Relaxed structures from a DFT study of the reaction Si-N + CH3OH → Si-OCH3 + H-N of one molecule with one Si-N bond in amorphous Si2N2O

They can include metastable forms, forms that only their symmetry keeps from distorting, and reference structures, such as a clean host or a free molecule. Many lattices were held, and may come from another functional. Learned potentials proposed many of the starting structures, and made any amorphous part.

A cell of the film with the gas or its products, at a minimum along the reaction's path (1 C, 4 H, 44 N, 23 O and 44 Si atoms), relaxed in r2SCAN+rVV10:
116
Lattice="10.8818 0.0427 0.0285 0.0427 10.5321 -0.1121 0.0285 -0.1121 10.9284" pbc="T T T"
Si 2.87 0.141 0.068
N 9.296 5.365 0.24
Si 0.711 2.425 0.292
H 4.853 2.941 0.391
Si 8.914 3.674 0.497
Si 7.518 0.08 0.693
Si 2.277 5.081 0.655
Si 5.21 6.127 0.744
H 4.945 1.347 1.155
C 4.974 2.407 1.344
N 6.888 6.504 1.264
N 4.727 7.715 1.322
N 3.884 5.162 1.376
N 9.431 7.958 1.433
O 6.854 9.421 1.378
Si 8.591 6.401 1.479
N 3.463 10.501 1.535
N 1.912 7.994 1.563
O 8.202 1.094 1.71
Si 3.455 8.752 1.824
N 0.772 2.507 1.914
O 1.266 5.46 1.884
Si 6.301 7.999 1.904
H 4.117 2.691 1.967
O 6.179 2.773 1.953
N 8.837 3.316 2.315
Si 1.455 6.843 2.724
Si 7.412 2.08 2.799
H 8.555 4.196 2.77
O 0.146 9.777 2.908
Si 10.531 2.941 3.037
Si 10.05 8.534 2.991
Si 3.796 5.288 3.129
O 8.809 5.883 3.074
Si 3.398 0.296 3.374
N 3.708 9.161 3.499
N 6.587 7.989 3.574
N 2.852 6.634 3.673
N 0.052 7.17 3.669
N 6.926 0.489 3.794
N 2.916 4.041 3.849
N 5.368 5.393 3.764
O 1.957 0.797 3.852
O 8.906 9.039 4.009
O 10.329 1.674 4.095
N 10.848 4.334 4.086
Si 7.342 9.433 4.15
Si 0.45 0.352 4.173
N 4.337 1.42 4.344
N 6.896 2.883 4.329
Si 9.999 5.835 4.252
Si 3.461 7.914 4.594
Si 6.065 6.733 4.665
Si 6.018 1.484 4.792
Si 3.53 2.851 4.911
Si 1.486 4.281 4.88
Si 6.078 4.267 4.87
N 4.823 7.446 5.549
N 6.942 5.561 5.624
N 2.022 2.888 5.719
O 6.905 9.338 5.705
N 0.513 10.32 5.722
N 4.848 3.52 5.919
O 1.293 5.527 5.976
N 9.56 5.949 6.002
N 2.682 8.445 5.991
O 9.17 1.177 6.403
N 6.341 1.327 6.637
O 8.199 3.53 6.58
Si 8.18 5.165 6.719
Si 1.319 9.098 6.663
Si 0.114 6.212 6.909
Si 4.119 8.19 6.888
Si 10.631 0.84 7.042
Si 6.389 10.097 7.006
Si 8.001 2.042 7.08
O 0.368 7.817 7.068
Si 5.061 2.557 7.322
Si 2.075 2.711 7.371
N 4.763 9.732 7.383
N 3.542 1.774 7.597
O 0.619 2.035 7.675
O 6.547 7.184 7.879
O 2.221 4.155 8.11
N 7.59 9.656 8.138
N 2.005 9.917 8.076
O 3.962 7.276 8.244
Si 3.513 0.182 8.281
N 10.349 10.476 8.352
N 8.03 5.157 8.495
N 10.807 5.564 8.574
N 8.142 1.652 8.725
N 5.887 3.114 8.705
Si 7.412 8.168 8.912
Si 8.732 0.076 9.021
Si 5.346 7.052 9.036
Si 1.382 4.896 9.305
Si 0.799 10.112 9.336
Si 6.687 4.516 9.427
Si 9.303 5.822 9.47
N 8.818 7.479 9.624
O 3.934 0.51 9.834
Si 6.899 2.132 9.771
O 6.064 8.267 9.901
N 5.471 5.635 9.967
N 0.397 8.626 10.195
N 2.081 6.168 10.293
O 2.928 8.923 10.465
N 8.843 9.979 10.507
N 1.361 0.758 10.579
O 6.543 0.798 10.62
N 1.568 3.748 10.605
O 10.032 2.583 10.716
N 7.4 3.498 10.655
Si 1.767 7.788 10.784
Si 9.668 8.499 10.752

A cell of the film after the reaction (1 C, 4 H, 44 N, 23 O and 44 Si atoms), relaxed in r2SCAN+rVV10:
116
Lattice="10.8818 0.0427 0.0285 0.0427 10.5321 -0.1121 0.0285 -0.1121 10.9284" pbc="T T T"
Si 2.899 0.221 0.082
N 9.279 5.389 0.247
Si 0.71 2.475 0.29
Si 8.908 3.697 0.503
H 4.912 2.767 0.562
Si 7.512 0.141 0.748
Si 2.253 5.139 0.651
Si 5.188 6.193 0.742
N 6.872 6.546 1.276
N 4.722 7.769 1.332
N 3.848 5.231 1.373
O 6.824 9.476 1.409
Si 8.577 6.43 1.487
N 9.419 7.989 1.453
C 5.234 2.841 1.609
N 1.911 8.052 1.575
N 3.479 0.066 1.651
O 8.409 0.948 1.816
H 5.673 3.823 1.771
Si 3.459 8.827 1.804
O 6.172 1.857 1.905
N 0.775 2.564 1.911
O 1.243 5.513 1.88
Si 6.296 8.049 1.922
H 4.333 2.741 2.223
N 8.811 3.295 2.31
Si 1.449 6.889 2.726
H 8.489 4.153 2.778
Si 7.527 1.907 2.867
O 0.13 9.802 2.94
Si 10.532 2.97 3.037
Si 10.047 8.551 3.014
Si 3.771 5.333 3.132
O 8.8 5.887 3.071
Si 3.405 0.34 3.378
N 3.697 9.203 3.491
N 6.589 8.019 3.592
N 2.834 6.672 3.685
N 0.049 7.186 3.675
O 1.953 0.836 3.841
N 5.348 5.436 3.757
N 2.912 4.072 3.857
N 7.078 0.496 3.967
O 10.326 1.705 4.095
N 10.839 4.356 4.091
O 8.933 8.981 4.095
Si 0.451 0.386 4.189
N 6.815 2.917 4.202
Si 7.383 9.407 4.235
Si 9.988 5.855 4.25
N 4.339 1.43 4.373
Si 3.446 7.96 4.592
Si 6.046 6.765 4.67
Si 6.022 1.509 4.8
Si 6.067 4.297 4.845
Si 3.53 2.877 4.92
Si 1.479 4.311 4.884
N 4.802 7.476 5.549
N 6.926 5.588 5.612
N 2.021 2.921 5.728
N 0.518 10.372 5.743
O 6.884 9.293 5.764
N 4.858 3.546 5.916
O 1.278 5.558 5.978
N 9.544 5.969 6.004
N 2.674 8.494 5.995
O 9.187 1.236 6.415
O 8.129 3.555 6.545
N 6.343 1.36 6.643
Si 8.157 5.193 6.719
Si 1.312 9.138 6.677
Si 0.098 6.247 6.907
Si 4.11 8.23 6.889
Si 6.385 10.125 7.027
Si 10.637 0.889 7.067
Si 8 2.074 7.09
O 0.358 7.852 7.066
Si 5.064 2.591 7.328
Si 2.079 2.759 7.382
N 4.756 9.771 7.392
N 3.541 1.815 7.6
O 0.626 2.085 7.699
O 6.567 7.222 7.891
O 2.228 4.208 8.112
N 2.003 9.951 8.096
O 3.97 7.313 8.245
N 7.591 9.705 8.152
Si 3.51 0.224 8.286
N 10.304 -0.003 8.49
N 8.024 5.165 8.503
N 10.796 5.599 8.573
N 8.154 1.708 8.733
N 5.876 3.143 8.725
Si 7.42 8.217 8.934
Si 8.725 0.122 9.049
Si 5.356 7.09 9.033
Si 1.377 4.949 9.3
Si 6.676 4.543 9.448
Si 0.8 10.163 9.358
Si 9.294 5.85 9.476
N 8.819 7.507 9.64
O 3.949 0.565 9.83
Si 6.896 2.158 9.775
O 6.061 8.305 9.908
N 5.466 5.675 9.973
N 0.392 8.683 10.217
N 2.066 6.228 10.29
O 2.938 8.987 10.508
N 8.809 9.999 10.517
N 1.378 0.816 10.587
O 6.568 0.812 10.593
N 1.55 3.805 10.6
O 10.025 2.612 10.717
N 7.374 3.516 10.697
Si 1.763 7.847 10.798
Si 9.659 8.541 10.771

A cell of the film with the gas or its products, at a minimum along the reaction's path (1 C, 4 H, 44 N, 23 O and 44 Si atoms), relaxed in r2SCAN+rVV10:
116
Lattice="11.0211 -0.1372 0.0608 -0.1372 10.9211 0.0347 0.0607 0.0347 10.7902" pbc="T T T"
Si 4.695 6.179 0.198
N 10.424 7.33 0.389
Si 1.842 1.764 0.522
N 6.799 2.062 0.58
Si 2.405 7.995 0.579
O 7.255 9.869 0.728
Si 9.316 6.105 0.907
O 5.892 6.928 1.037
N 3.043 0.694 1.14
Si 5.794 3.417 1.067
N 9.827 4.407 1.099
N 3.156 6.503 1.11
Si 6.479 0.401 1.248
H 8.105 9.756 1.21
O 9.904 9.814 1.34
O 1.282 2.887 1.523
Si 10.751 8.432 1.626
N 1.443 8.753 1.727
Si 0.082 3.842 2.006
N 4.698 2.665 2.21
N 8.354 6.74 2.279
O 5.311 0.018 2.363
O 7.748 0.437 2.376
N 6.15 4.68 2.354
O 0.967 5.161 2.399
Si 6.647 6.345 2.368
Si 4.082 1.098 2.465
Si 2.465 5.799 2.566
O 0.78 0.66 2.997
N 10.62 7.843 3.195
N 10.292 2.8 3.315
Si 4.875 3.972 3.291
O 3.502 4.801 3.276
Si 1.302 8.344 3.402
O 6.147 7.142 3.73
N 2.142 6.925 3.848
Si 9.328 6.969 3.828
Si 7.673 0.134 3.945
N 3.54 0.819 4.091
Si 10.665 1.242 4.05
O 9.445 5.372 4.144
Si 1.869 0.418 4.243
O 7.765 3.267 4.196
Si 9.277 3.768 4.28
N 9.334 0.191 4.524
N 1.593 9.614 4.472
N 6.376 1.032 4.645
N 7.354 9.438 4.651
O 5.261 3.556 4.812
Si 6.096 8.289 4.909
Si 4.909 0.204 5.099
Si 6.597 2.661 5.129
N 4.726 9.36 5.126
N 0.859 1.428 5.26
N 9.249 7.844 5.43
Si 1.941 6.406 5.5
Si 8.841 9.575 5.484
O 9.804 3.474 5.771
O 2.733 5.052 5.912
N 0.282 6.249 6.061
Si 1.705 9.25 6.114
N 2.578 7.777 6.336
N 5.597 7.348 6.403
Si 4.204 8.329 6.426
Si 10.461 4.652 6.708
Si 10.438 7.508 6.675
O 2.427 10.582 6.679
N 4.959 0.628 6.798
Si 0.952 2.095 6.834
N 6.983 2.726 6.785
N 0.221 9.174 6.85
O 8.929 10.021 7.078
N 0.726 3.831 7.194
Si 2.429 4.099 7.22
N 2.614 2.364 7.327
N 8.914 5.078 7.473
Si 5.97 1.664 7.713
Si 3.669 10.684 7.739
Si 7.578 3.994 7.804
N 10.959 1.009 7.927
Si 10.374 10.218 7.867
Si 5.965 6.692 7.99
N 4.132 9.092 7.959
N 6.181 5.002 8.069
O 7.445 7.313 8.325
O 3.392 4.713 8.391
N 10.187 7.171 8.358
Si 8.739 6.371 8.633
O 6.978 0.883 8.719
N 4.938 2.608 8.714
Si 3.321 2.064 8.858
Si 4.899 4.28 8.968
N 3.352 0.39 9.181
Si 3.537 8.188 9.247
N 8.1 3.264 9.296
N 4.72 6.903 9.32
Si 10.646 1.726 9.484
N 10.503 9.567 9.475
H 7.634 9.656 9.462
Si 0.082 8.053 9.553
O 10.643 3.334 9.658
N 1.809 7.834 9.701
Si 7.72 1.733 9.904
O 2.575 2.729 10.13
N 9.225 0.943 10.171
N 8.665 5.696 10.188
H 6.197 8.84 10.165
Si 9.299 4.086 10.269
C 7.237 9.096 10.305
H 7.816 8.206 10.525
N 0.603 1.031 10.589
O 5.512 0.128 10.742
N 5.125 4.543 10.672
Si 3.809 10.721 10.743
N 3.708 9.027 10.763
Si 10.223 10.684 10.758

A cell of the film after the reaction (1 C, 4 H, 44 N, 23 O and 44 Si atoms), relaxed in r2SCAN+rVV10:
116
Lattice="11.0211 -0.1372 0.0608 -0.1372 10.9211 0.0347 0.0607 0.0347 10.7902" pbc="T T T"
Si 4.674 6.24 0.105
N 6.85 2.376 0.348
N 10.412 7.305 0.325
Si 1.8 1.729 0.431
Si 2.445 8.048 0.532
H 7.829 8.511 0.638
H 7.63 10.255 0.572
Si 9.299 6.064 0.824
H 6.213 9.202 0.766
Si 5.805 3.599 0.866
N 9.822 4.371 0.995
N 3.171 6.535 1.043
O 5.901 6.904 0.958
C 7.254 9.345 1.043
N 2.985 0.667 1.077
O 10.013 9.826 1.321
Si 6.215 1.078 1.373
O 1.265 2.854 1.444
Si 10.769 8.4 1.562
N 1.461 8.729 1.694
Si 0.074 3.835 1.898
N 4.9 2.484 2.042
O 7.59 0.885 2.234
N 6.11 4.682 2.242
N 8.354 6.633 2.225
O 5.242 -0.009 2.332
O 0.966 5.153 2.276
Si 6.637 6.347 2.309
Si 3.97 1.006 2.433
Si 2.482 5.743 2.458
O 7.397 9.364 2.452
O 0.812 0.638 2.924
O 3.469 4.589 3.032
N 10.629 7.783 3.126
N 10.299 2.795 3.232
Si 4.907 3.859 3.15
Si 1.312 8.274 3.346
H 9.558 10.275 3.323
Si 7.333 10.697 3.523
O 6.121 7.056 3.704
N 2.182 6.852 3.77
Si 9.322 6.918 3.751
Si 10.69 1.252 3.913
N 9.358 -0.088 4.098
N 3.479 0.797 4.061
O 7.747 3.213 4.068
O 9.457 5.327 4.095
Si 1.829 0.351 4.224
Si 9.246 3.73 4.196
N 1.547 9.552 4.432
N 6.39 0.872 4.504
O 5.251 3.408 4.655
N 7.235 9.398 4.823
Si 6.045 8.213 4.883
Si 4.917 0.126 5.015
Si 6.608 2.504 4.971
N 4.639 9.286 5.033
N 0.766 1.365 5.205
Si 1.933 6.356 5.421
N 9.255 7.798 5.365
Si 8.759 9.481 5.435
O 9.746 3.419 5.697
O 2.715 4.982 5.784
N 0.277 6.212 5.973
Si 1.678 9.2 6.079
N 2.543 7.72 6.285
N 5.55 7.312 6.367
Si 4.16 8.289 6.365
N 6.947 2.701 6.639
Si 10.42 4.63 6.601
Si 10.439 7.46 6.62
O 2.376 10.563 6.62
N 4.931 0.62 6.693
Si 0.903 2.071 6.772
N 0.209 9.125 6.833
O 8.971 10.13 6.916
N 0.687 3.806 7.087
Si 2.392 4.068 7.117
N 2.571 2.336 7.254
N 8.878 5.119 7.333
Si 5.942 1.665 7.599
Si 7.569 3.986 7.643
Si 3.651 10.689 7.648
Si 10.363 10.204 7.805
N 10.946 0.985 7.877
N 4.099 9.099 7.868
N 6.183 5.012 7.986
Si 5.967 6.714 7.95
O 3.347 4.727 8.271
N 10.2 7.117 8.306
O 7.437 7.346 8.316
O 6.918 0.876 8.634
N 4.913 2.64 8.585
Si 8.718 6.364 8.563
Si 3.314 2.064 8.777
Si 4.862 4.309 8.832
N 3.416 0.396 9.116
N 8.211 3.214 9.051
N 4.707 6.94 9.243
Si 3.546 8.238 9.189
Si 10.622 1.703 9.424
N 10.421 9.542 9.41
Si 0.068 8.05 9.495
O 10.69 3.309 9.601
N 1.819 7.914 9.668
Si 7.716 1.75 9.759
N 9.189 0.943 10.117
O 2.566 2.702 10.059
N 8.641 5.647 10.103
Si 9.307 4.048 10.151
N 0.571 0.99 10.508
N 5.026 4.611 10.539
N 3.774 9.076 10.71
Si 10.164 10.656 10.707
Si 3.876 10.775 10.698
O 5.529 0.417 10.814

A cell of the film with the gas or its products, at a minimum along the reaction's path (1 C, 4 H, 44 N, 23 O and 44 Si atoms), relaxed in r2SCAN+rVV10:
116
Lattice="10.8818 0.0427 0.0285 0.0427 10.5321 -0.1121 0.0285 -0.1121 10.9284" pbc="T T T"
Si 9.537 8.646 -0.063
Si 2.819 0.15 0.089
Si 0.692 2.406 0.329
N 9.21 5.313 0.292
Si 7.185 0.108 0.643
Si 8.873 3.587 0.597
Si 2.258 5.057 0.668
Si 5.193 6.116 0.794
N 6.844 6.492 1.349
N 4.697 7.7 1.342
N 3.876 5.112 1.383
N 9.351 7.921 1.515
O 6.76 9.449 1.473
N 3.482 10.518 1.523
O 7.283 1.406 1.561
Si 8.54 6.323 1.566
N 1.871 7.968 1.604
Si 3.419 8.746 1.789
N 0.868 2.447 1.947
O 1.265 5.434 1.911
Si 6.262 7.994 1.964
N 8.98 3.064 2.289
Si 1.421 6.809 2.764
O 0.086 9.726 2.931
Si 7.755 2.021 2.973
Si 10.571 2.899 3.021
Si 3.756 5.282 3.132
O 8.763 5.794 3.128
Si 10.017 8.46 3.058
Si 3.378 0.258 3.345
N 3.692 9.129 3.471
N 6.583 8.044 3.625
N 2.814 6.611 3.725
N 10.899 7.139 3.734
N 2.91 4.013 3.834
N 5.319 5.474 3.768
O 1.944 0.696 3.91
N 7.204 0.584 4.003
N 6.759 2.965 3.98
O 10.331 1.626 4.109
N 10.862 4.275 4.092
O 8.931 8.95 4.146
Si 0.422 0.287 4.205
N 4.352 1.357 4.239
Si 9.96 5.736 4.273
Si 7.402 9.449 4.253
Si 3.42 7.932 4.597
Si 6.053 6.781 4.688
Si 5.999 1.608 4.772
Si 3.522 2.778 4.831
Si 6.076 4.296 4.757
Si 1.486 4.262 4.898
N 6.862 5.555 5.644
N 4.798 7.487 5.585
N 2.047 2.853 5.702
N 5.003 3.25 5.73
N 0.429 10.234 5.746
O 6.862 9.312 5.766
O 1.132 5.481 5.974
N 9.474 5.9 6.029
H 4.036 6.06 6.007
N 2.661 8.467 6.007
O 9.118 1.167 6.443
O 3.54 5.317 6.421
O 8.046 3.502 6.54
N 6.356 1.327 6.666
Si 1.271 9.05 6.694
Si 8.1 5.139 6.751
Si 4.102 8.297 6.919
Si 10.898 6.212 6.973
Si 6.389 10.133 7.046
Si 10.553 0.749 7.064
Si 7.97 2.034 7.149
O 0.336 7.766 7.104
Si 5.062 2.523 7.314
Si 1.991 2.644 7.344
N 4.747 9.82 7.377
H 5.236 5.251 7.539
N 3.505 1.782 7.6
O 0.566 1.932 7.624
C 4.164 5.029 7.609
H 4.015 3.988 7.885
O 6.518 7.238 7.941
O 1.897 4.053 8.119
N 1.956 9.89 8.102
N 7.593 9.69 8.177
Si 3.457 0.201 8.292
O 3.966 7.52 8.359
N 10.285 10.443 8.419
N 7.96 5.136 8.534
H 3.698 5.502 8.461
N 10.691 5.577 8.634
N 5.863 3.098 8.73
N 8.137 1.697 8.799
Si 7.41 8.21 8.951
Si 8.692 0.116 9.127
Si 5.338 7.15 9.128
Si 1.231 4.861 9.361
Si 0.751 10.092 9.377
Si 6.634 4.502 9.495
Si 9.214 5.821 9.544
N 8.759 7.496 9.711
O 3.85 0.508 9.839
Si 6.816 2.12 9.796
N 5.471 5.695 10.022
O 6.086 8.346 9.974
N 2.003 6.153 10.306
N 0.305 8.649 10.289
O 6.302 0.707 10.404
O 2.859 8.909 10.533
N 1.315 0.745 10.596
N 1.533 3.733 10.641
O 10.025 2.581 10.723
N 8.708 10.051 10.654
N 7.295 3.452 10.766
Si 1.678 7.774 10.83

A cell of the film with the gas or its products, at a minimum along the reaction's path (1 C, 4 H, 44 N, 23 O and 44 Si atoms), relaxed in r2SCAN+rVV10:
116
Lattice="10.8818 0.0427 0.0285 0.0427 10.5321 -0.1121 0.0285 -0.1121 10.9284" pbc="T T T"
Si 2.818 0.157 0.082
Si 0.685 2.405 0.326
N 9.199 5.322 0.275
Si 7.172 0.133 0.63
Si 8.851 3.597 0.567
Si 2.262 5.068 0.658
Si 5.196 6.144 0.757
N 6.844 6.509 1.335
N 4.691 7.708 1.347
N 3.879 5.127 1.364
O 6.745 9.455 1.431
Si 8.534 6.339 1.545
N 9.353 7.933 1.506
N 3.431 0.003 1.639
O 7.213 1.435 1.554
N 1.868 7.973 1.597
Si 3.417 8.756 1.782
N 0.851 2.43 1.947
O 1.267 5.428 1.906
Si 6.258 8.005 1.942
N 8.96 3.067 2.278
Si 1.432 6.807 2.748
O 0.077 9.742 2.911
Si 7.743 2.026 2.953
Si 10.557 2.896 3.015
Si 10.033 8.459 3.043
Si 3.768 5.283 3.107
O 8.764 5.801 3.109
Si 3.38 0.255 3.358
N 3.69 9.125 3.47
N 6.591 8.043 3.607
N 5.336 5.452 3.745
N 2.821 6.601 3.706
N 10.914 7.138 3.719
N 2.927 4.02 3.838
O 1.948 0.703 3.925
N 7.244 0.538 3.952
N 6.74 2.916 4.026
O 10.329 1.633 4.115
N 10.86 4.282 4.083
Si 0.42 0.289 4.194
Si 9.963 5.746 4.244
O 8.956 8.907 4.161
Si 7.434 9.413 4.248
N 4.366 1.354 4.277
Si 3.431 7.905 4.591
Si 6.042 1.494 4.732
Si 6.041 6.778 4.655
Si 6.059 4.276 4.76
Si 3.537 2.791 4.85
Si 1.484 4.256 4.869
N 6.871 5.552 5.629
N 4.797 7.459 5.573
N 2.047 2.866 5.693
N 0.406 10.201 5.72
N 4.91 3.413 5.802
O 6.879 9.333 5.756
O 1.249 5.481 5.997
N 9.519 5.882 6.004
N 2.661 8.466 5.983
O 9.07 1.12 6.413
O 8.082 3.507 6.511
N 6.335 1.347 6.607
H 3.414 5.036 6.714
Si 8.135 5.143 6.74
Si 1.278 9.044 6.675
H 5.586 5.656 6.769
Si 0.053 6.157 6.932
Si 4.107 8.3 6.886
Si 10.509 0.703 7.029
Si 6.382 10.138 7.037
Si 7.963 2.041 7.118
O 0.355 7.754 7.092
Si 5.036 2.52 7.28
Si 1.945 2.609 7.327
N 4.733 9.848 7.32
N 3.479 1.788 7.586
O 0.519 1.894 7.553
C 3.833 5.056 7.707
O 5.176 5.524 7.669
O 6.658 7.316 7.811
O 1.756 3.987 8.127
N 1.947 9.895 8.083
H 3.85 4.104 8.22
N 7.562 9.743 8.201
Si 3.453 0.197 8.275
H 3.266 5.735 8.324
O 3.989 7.584 8.339
N 10.266 10.431 8.407
N 7.955 5.14 8.515
N 10.672 5.595 8.624
N 5.83 3.084 8.691
N 8.13 1.725 8.769
Si 5.397 6.975 8.903
Si 7.396 8.239 8.947
Si 8.682 0.146 9.126
Si 6.597 4.496 9.447
Si 1.177 4.848 9.379
Si 0.745 10.1 9.36
Si 9.191 5.848 9.528
N 8.759 7.527 9.704
O 3.845 0.506 9.822
Si 6.797 2.126 9.763
O 6.049 8.208 9.887
N 5.461 5.659 10.027
N 1.967 6.155 10.3
N 0.302 8.667 10.285
O 6.295 0.713 10.379
O 2.851 8.92 10.538
N 1.313 0.757 10.577
O 10.019 2.588 10.717
N 7.283 3.452 10.728
N 1.529 3.733 10.652
N 8.709 10.087 10.66
Si 1.671 7.784 10.822
Si 9.561 8.556 10.857

A cell of the film with the gas or its products, at a minimum along the reaction's path (1 C, 4 H, 44 N, 23 O and 44 Si atoms), relaxed in r2SCAN+rVV10:
116
Lattice="10.8818 0.0427 0.0285 0.0427 10.5321 -0.1121 0.0285 -0.1121 10.9284" pbc="T T T"
Si 1.645 7.878 -0.062
Si 9.555 8.642 -0.064
Si 2.827 0.189 0.086
Si 0.69 2.4 0.315
N 9.216 5.287 0.278
Si 7.155 0.088 0.63
Si 8.858 3.563 0.57
Si 2.267 5.051 0.689
Si 5.215 6.077 0.815
N 4.719 7.691 1.288
N 3.891 5.091 1.401
N 6.859 6.463 1.377
N 9.363 7.897 1.509
O 6.779 9.455 1.525
N 3.463 0.042 1.632
O 7.209 1.397 1.556
Si 8.555 6.298 1.557
N 1.88 7.959 1.639
Si 3.437 8.771 1.708
N 0.848 2.404 1.936
Si 6.272 7.981 1.941
O 1.299 5.41 1.954
N 8.949 3.028 2.27
Si 1.454 6.795 2.793
O 0.066 9.701 2.93
Si 7.731 1.991 2.96
Si 10.545 2.856 2.999
Si 3.768 5.268 3.148
O 8.783 5.767 3.119
Si 10.029 8.416 3.061
Si 3.404 0.251 3.346
N 3.794 9.127 3.411
N 6.584 8.002 3.61
N 2.857 6.618 3.741
N 10.919 7.102 3.742
N 5.343 5.412 3.778
O 1.953 0.636 3.912
N 2.925 4 3.863
N 7.24 0.508 3.98
N 6.747 2.885 4.048
O 10.322 1.594 4.096
N 10.846 4.222 4.07
Si 0.419 0.261 4.198
O 8.94 8.861 4.171
Si 7.421 9.38 4.25
N 4.369 1.342 4.278
Si 9.976 5.698 4.264
Si 6.118 6.722 4.643
Si 3.437 7.987 4.569
Si 6.036 1.467 4.755
Si 6.078 4.245 4.809
Si 3.545 2.765 4.865
Si 1.463 4.173 4.867
N 6.913 5.528 5.629
N 4.781 7.34 5.592
N 2.05 2.794 5.699
O 6.813 9.244 5.737
N 0.39 10.217 5.734
N 4.918 3.372 5.821
H 4.331 6.424 5.751
N 2.691 8.613 5.921
O 1.192 5.372 5.961
N 9.529 5.84 6.022
O 9.088 1.137 6.429
O 8.018 3.466 6.534
N 6.308 1.279 6.633
Si 1.272 9.04 6.641
Si 8.143 5.102 6.743
Si 0.09 6.118 6.923
H 3.645 4.577 7.049
O 0.374 7.723 7.029
Si 6.314 10.033 7.035
Si 10.524 0.725 7.053
Si 7.93 1.992 7.124
O 3.091 6.494 7.146
Si 3.877 8.036 7.116
Si 5.037 2.493 7.303
Si 1.993 2.589 7.349
N 4.688 9.693 7.321
H 4.981 5.638 7.385
N 3.507 1.732 7.586
O 0.549 1.902 7.602
C 3.913 5.457 7.604
O 6.534 7.238 8.009
N 7.605 9.673 8.123
N 1.946 9.829 8.097
Si 3.47 0.12 8.248
O 1.922 3.973 8.157
N 10.267 10.438 8.422
N 8.003 5.118 8.518
N 10.744 5.544 8.614
N 5.809 3.137 8.698
H 3.81 5.265 8.668
N 8.081 1.684 8.776
O 4.082 7.783 8.777
Si 7.517 8.199 8.927
Si 8.665 0.114 9.113
Si 5.453 7.22 9.296
Si 1.273 4.844 9.365
Si 0.749 10.088 9.364
Si 6.656 4.51 9.471
Si 9.268 5.797 9.523
N 8.865 7.479 9.669
O 3.852 0.448 9.8
Si 6.763 2.119 9.771
N 5.545 5.695 10.058
O 6.338 8.349 10.096
N 1.998 6.148 10.339
N 0.327 8.668 10.313
O 6.279 0.696 10.385
N 1.327 0.761 10.559
N 8.69 10.038 10.643
O 10.023 2.566 10.703
N 7.285 3.434 10.737
N 1.541 3.731 10.665
O 2.863 8.924 10.668

A cell of the film after the reaction (1 C, 4 H, 44 N, 23 O and 44 Si atoms), relaxed in r2SCAN+rVV10:
116
Lattice="10.8818 0.0427 0.0285 0.0427 10.5321 -0.1121 0.0285 -0.1121 10.9284" pbc="T T T"
Si 1.567 7.899 -0.028
Si 9.493 8.709 -0.031
Si 2.795 0.215 0.119
N 9.16 5.351 0.312
Si 0.632 2.421 0.364
Si 8.807 3.629 0.603
Si 7.105 0.19 0.656
Si 2.21 5.081 0.715
Si 5.128 6.184 0.769
N 6.787 6.538 1.341
N 3.838 5.151 1.402
N 4.629 7.745 1.406
N 9.314 7.963 1.545
O 6.68 9.522 1.474
O 7.107 1.496 1.583
Si 8.483 6.369 1.576
N 3.408 0.09 1.682
N 1.788 7.954 1.671
Si 3.317 8.814 1.757
Si 6.215 8.051 1.942
N 0.774 2.417 1.983
O 1.238 5.405 1.988
N 8.896 3.086 2.313
Si 1.386 6.789 2.82
O 0.11 9.735 2.947
Si 7.654 2.081 2.982
Si 10.488 2.884 3.057
O 8.713 5.821 3.135
Si 10.035 8.47 3.07
Si 3.72 5.291 3.151
Si 3.319 0.321 3.389
N 3.525 9.178 3.495
N 6.643 8.068 3.594
N 5.273 5.473 3.81
N 2.787 6.607 3.772
N 10.864 7.129 3.772
N 2.876 4.023 3.88
N 7.212 0.582 3.973
O 1.9 0.797 3.961
N 6.665 2.954 4.091
N 10.789 4.266 4.125
Si 0.399 0.294 4.235
O 10.272 1.612 4.154
O 8.985 8.98 4.191
Si 7.463 9.462 4.246
N 4.328 1.375 4.34
Si 9.901 5.742 4.289
Si 6.086 6.766 4.621
Si 3.325 7.959 4.61
Si 6.004 1.51 4.78
Si 3.495 2.813 4.912
Si 1.417 4.235 4.912
Si 5.989 4.312 4.864
H 5.285 8.709 5.197
N 4.904 7.787 5.419
N 6.864 5.59 5.63
N 2.01 2.872 5.755
O 6.918 9.388 5.765
N 0.431 10.177 5.763
N 4.831 3.468 5.89
O 1.154 5.46 6.022
N 9.46 5.898 6.044
N 2.648 8.248 6.128
O 9.064 1.133 6.454
N 6.299 1.367 6.648
O 8.032 3.532 6.553
H 3.215 5.027 6.681
Si 1.269 8.984 6.74
Si 8.066 5.176 6.771
Si 10.873 6.189 7
Si 10.504 0.69 7.066
Si 7.941 2.057 7.138
Si 4.114 8.055 7.056
Si 6.343 10.141 7.064
O 0.281 7.744 7.155
Si 4.988 2.548 7.332
N 4.7 9.771 7.255
Si 1.942 2.59 7.389
O 4.638 6.298 7.369
N 3.47 1.75 7.627
O 0.511 1.878 7.599
C 3.528 5.474 7.609
O 6.558 7.383 7.908
H 2.711 6.073 8.017
N 1.91 9.875 8.125
O 1.781 3.951 8.216
N 7.521 9.769 8.239
Si 3.454 0.117 8.273
H 3.817 4.729 8.346
N 7.903 5.2 8.546
N 10.223 10.447 8.452
N 5.773 3.172 8.716
N 10.639 5.567 8.659
O 3.884 7.948 8.723
N 8.086 1.765 8.795
Si 5.275 7.124 9.016
Si 7.369 8.271 9.016
Si 8.636 0.183 9.161
Si 1.155 4.845 9.423
Si 0.713 10.126 9.39
Si 6.564 4.563 9.49
Si 9.165 5.874 9.562
N 8.752 7.556 9.733
O 3.833 0.422 9.829
Si 6.75 2.188 9.776
N 5.379 5.708 10.001
O 6.086 8.254 10.031
N 0.269 8.709 10.34
O 6.249 0.775 10.389
N 1.897 6.167 10.37
N 1.296 0.797 10.587
N 1.479 3.748 10.717
N 8.652 10.126 10.7
O 9.966 2.611 10.75
N 7.236 3.506 10.756
O 2.802 8.944 10.759
